Simulation summary

We ran r²SCAN+rVV10 on wurtzite GaN co-doped with Zn (8.33% of cation sites) and Sn (8.33% of cation sites) (cell and ions relaxed to zero stress, single Ga40Zn4Sn4N48 SQS cell) and found that its average effective coordination number of Ga is 4.0, its average bond distance of Ga to its bonded neighbors is 1.947 Å, its average effective coordination number of Zn is 4.0, its average bond distance of Zn to its bonded neighbors is 2.027 Å, its average effective coordination number of Sn is 4.0 and its average bond distance of Sn to its bonded neighbors is 2.049 Å. We ran r²SCAN+rVV10 on calcium and titanium co-doped zinc blende GaN, 4.17 at.% Ca and 4.17 at.% Ti on the cation sublattice (cell and ions relaxed to zero stress, single Ga44Ca2Ti2N48 SQS cell) and found that its average effective coordination number of Ga is 4.0, its average bond distance of Ga to its bonded neighbors is 1.948 Å, its average effective coordination number of Ti is 4.0, its average bond distance of Ti to its bonded neighbors is 1.925 Å, its average effective coordination number of Ca is 4.0 and its average bond distance of Ca to its bonded neighbors is 2.221 Å. We ran r²SCAN+rVV10 on Sb-doped wurtzite GaN with Sb on 25% of cation sites (cell and ions relaxed to zero stress, single Ga36Sb12N48 SQS cell) and found that its average effective coordination number of Ga is 4.0, its average bond distance of Ga to its bonded neighbors is 1.965 Å, its average effective coordination number of Sb is 3.2, its average bond distance of Sb to its bonded neighbors is 2.130 Å, its average effective coordination number of N is 3.7 and its average bond distance of N to its bonded neighbors is 1.989 Å. When tetragonal (P42/nmc) ZrO2 with Ga on 6.25% of the cation sites and compensating vacancies on 1.56% of the O sites (clamped to the polar phase's (001) plane at +1% biaxial strain, in its own lowest orientation, one quasi-random Zr30Ga2O63 cell) is calculated with r²SCAN+rVV10 (remark: the tetragonal cell is distorted, and is tetragonal only on average), the average effective coordination number of Ga is 4.0, the average bond distance of Ga to its bonded neighbors is 1.877 Å, the average effective coordination number of Zr is 6.2, the average bond distance of Zr to its bonded neighbors is 2.137 Å, the average effective coordination number of O is 3.0 and the average bond distance of O to its bonded neighbors is 2.120 Å. When Y-doped layered hexagonal GaN (8.33% of cation sites, layers held flat) (cell and ions relaxed to zero stress, single Ga44Y4N48 SQS cell) is calculated with r²SCAN+rVV10, the average effective coordination number of Ga is 3.6, the average bond distance of Ga to its bonded neighbors is 1.954 Å, the average effective coordination number of Y is 4.6, the average bond distance of Y to its bonded neighbors is 2.226 Å, the average effective coordination number of N is 3.5 and the average bond distance of N to its bonded neighbors is 1.963 Å. When wurtzite GaN co-doped with Mg (8.33% of cation sites) and Nb (4.17% of cation sites) (cell and ions relaxed to zero stress, single Ga42Mg4Nb2N48 SQS cell) is calculated with r²SCAN+rVV10, the average effective coordination number of Ga is 4.0, the average bond distance of Ga to its bonded neighbors is 1.946 Å, the average effective coordination number of Mg is 4.0, the average bond distance of Mg to its bonded neighbors is 2.043 Å, the average effective coordination number of Nb is 3.9 and the average bond distance of Nb to its bonded neighbors is 1.945 Å. When rock salt GaN with Y on 4.17% of the cation sites (stress-free, one quasi-random Ga46Y2N48 cell) is calculated with r²SCAN+rVV10, the average effective coordination number of Ga is 5.9, the average bond distance of Ga to its bonded neighbors is 2.112 Å, the average effective coordination number of Y is 6.0, the average bond distance of Y to its bonded neighbors is 2.272 Å, the average effective coordination number of N is 5.9 and the average bond distance of N to its bonded neighbors is 2.117 Å. We ran r²SCAN+rVV10 on Sc-doped wurtzite GaN with Sc on 16.7% of cation sites (film orientation (0001), +1% biaxial strain, Ga40Sc8N48 simulation cell, one quasi-random structure) and found that its average effective coordination number of Ga is 4.0, its average bond distance of Ga to its bonded neighbors is 1.960 Å, its average effective coordination number of Sc is 4.0, its average bond distance of Sc to its bonded neighbors is 2.079 Å, its average effective coordination number of N is 3.9 and its average bond distance of N to its bonded neighbors is 1.975 Å. We ran r²SCAN+rVV10 on layered hexagonal (held flat) GaN with Lu on 25% of the cation sites (stress-free, one quasi-random Ga36Lu12N48 cell) and found that its average effective coordination number of Ga is 3.7, its average bond distance of Ga to its bonded neighbors is 1.980 Å, its average effective coordination number of Lu is 4.7, its average bond distance of Lu to its bonded neighbors is 2.202 Å, its average effective coordination number of N is 3.8 and its average bond distance of N to its bonded neighbors is 2.024 Å. We ran r²SCAN+rVV10 on Zr-doped layered hexagonal GaN with charge-compensating cation vacancies (Zr on 18.8%, vacancies on 6.25% of cation sites), layers held flat (cell and ions relaxed to zero stress, single Ga36Zr9N48 SQS cell) and found that its average effective coordination number of Ga is 3.6, its average bond distance of Ga to its bonded neighbors is 1.952 Å, its average effective coordination number of Zr is 4.2, its average bond distance of Zr to its bonded neighbors is 2.089 Å, its average effective coordination number of N is 3.5 and its average bond distance of N to its bonded neighbors is 1.978 Å. When Yb-doped layered hexagonal GaN (8.33% of cation sites, layers held flat) (cell and ions relaxed to zero stress, single Ga44Yb4N48 SQS cell) is calculated with r²SCAN+rVV10, the average effective coordination number of Ga is 3.6, the average bond distance of Ga to its bonded neighbors is 1.953 Å, the average effective coordination number of Yb is 4.6, the average bond distance of Yb to its bonded neighbors is 2.196 Å, the average effective coordination number of N is 3.6 and the average bond distance of N to its bonded neighbors is 1.964 Å. We ran r²SCAN+rVV10 on Ti-doped rocksalt GaN with Ti on 18.8% of cation sites and charge-compensating cation vacancies on 6.25% (cell and ions relaxed to zero stress, single Ga36Ti9N48 SQS cell) and found that its average effective coordination number of Ga is 5.7, its average bond distance of Ga to its bonded neighbors is 2.090 Å, its average effective coordination number of Ti is 5.4, its average bond distance of Ti to its bonded neighbors is 2.056 Å, its average effective coordination number of N is 5.4 and its average bond distance of N to its bonded neighbors is 2.086 Å.